Simulation summary

Within vdW-DF2, enol-Hacac/Ir(111) (clean surface) (coverage 0.98 × 10¹⁴ cm⁻², molecular state) is found to have a shortest bond from adsorbate O to surface Ir of 2.12 Å.